Calculated properties

Formula & Case & Functional & Remark & Result \\
\hline
isolated slab with 8 metal-atom layers built from bulk ferroelectric Pca21 HfO$_2$ in the (110) orientation & 1 by 2 cell, nothing adsorbed on either side, c is the polar direction & one-shot HSE06 on r2SCAN+rVV10 orbitals and geometries & this method missed its lab check; the k-mesh can miss a band edge & ionisation energy (from the bulk band edge, mean of both faces) 7.00 eV \\
free-standing (001) slab of tetragonal (P42/nmc) ZrO$_2$ with 8 cation layers & Miller indices based on a 3.6 × 3.6 × 5.2 Å unit cell, relaxed in-plane lattice constants, areas taken before relaxation, unpassivated & one-shot HSE06 on r2SCAN+rVV10 orbitals and geometries & not checked against measurements; the film left that phase as it relaxed, and what it became depends on the search; the k-mesh can miss a band edge & ionisation energy (mean of both faces) 9.03 eV; electron affinity (mean of both faces) 3.40 eV; calculated band gap (counting any surface states) 5.63 eV \\